Task: estimate the r²SCAN result for the (0001) surface of KLi2Cu3As2 in R-3m.
Answer: meta-GGA (r2SCAN) adsorption energy for *H 0.78 eV, meta-GGA (r2SCAN) adsorption energy for *O 0.62 eV and difference in adsorption energies (H minus O) at the r²SCAN level 0.16 eV

Task: estimate the r²SCAN result for the (001) surface of Ni5GeAs in P4/mmm.
Answer: meta-GGA (r2SCAN) adsorption energy for *H -0.85 eV, meta-GGA (r2SCAN) adsorption energy for *N -1.07 eV and difference in adsorption energies (H minus N) at the r²SCAN level 0.228 eV

Task: estimate the r²SCAN result for rhombohedral Sb<sub>3</sub>Te<sub>2</sub>(0001) in #166 (slab: large).
Answer: meta-GGA (r2SCAN) adsorption energy for *H 0.324 eV

Task: estimate the r²SCAN result for the (111) facet of triclinic Co<sub>3</sub>Ni<sub>9</sub>P<sub>4</sub> (cobalt nickel phosphide) in #1.
Answer: meta-GGA (r2SCAN) adsorption energy for *H -0.65 eV, ΔE<sub>ads</sub>(CO) at the r²SCAN level -1.917 eV and ΔE(H*) − ΔE(CO*) computed with r2SCAN 1.27 eV